DFT results

When a (110) slab of B2 AlGd (film 5.1 angstroms in thickness) is calculated with HSE, the magnetic moment per atom is 3.83 μB/atom.

When Nb3WCo2 [P4/mmm] is calculated with HSE, the magnetic moment per atom is 0.57 μB/atom.

We ran HSEsol on FeGa<sub>4</sub>Rh<sub>5</sub> [P4/mmm] and found that its magnetic moment per atom is 0.46 μB/atom.

We ran HSE12 on a (100) slab of Al<sub>6</sub>Co<sub>2</sub>Ni<sub>3</sub>Pt (~12 Å thick ({102} of the parent tetragonal lattice), outermost Co replaced by Ru) and found that its magnetic moment per atom is 0.18 μB/atom.

We ran GGA-PBEsol on a (101) slab of Co<sub>5</sub>CuTi<sub>4</sub> [P4/mmm] (film 8.7 angstroms in thickness) and found that its magnetic moment per atom is 0.19 μB/atom.

We ran r²SCAN on the (001) surface of YNiO3 [Pnma] (5.1 Å film) and found that its magnetic moment per atom is 0.20 μB/atom.

When CoFe<sub>5</sub>Pt<sub>4</sub> [Pmmm] is calculated with vdW-DF2, the magnetic moment per atom is 1.60 μB/atom.

We ran GGA-PBEsol on the (110) surface of Mn2FePdNi2 [P4mm] (7.7 Å film) and found that its magnetic moment per atom is 2.02 μB/atom.

When Mn<sub>3</sub>Te<sub>8</sub>V [R-3m] is calculated with r²SCAN+rVV10, the magnetic moment per atom is 0.90 μB/atom.

We ran HISS on AgCl<sub>3</sub>Co [Cmc2<sub>1</sub>] (remark: not the ground state) and found that its magnetic moment per atom is 0.60 μB/atom.

We ran GGA-PBEsol on B<sub>2</sub>Co<sub>3</sub>Fe [Fmm2] and found that its magnetic moment per atom is 0.81 μB/atom.

We ran HSE on a (11-20) slab of Co<sub>3</sub>NiRu<sub>2</sub> [P3m1] (film 7.8 angstroms in thickness) (remark: doubtful: the cells may be in different spin or electronic states, so their differences needn't come from the stated change) and found that its magnetic moment per atom is 1.30 μB/atom.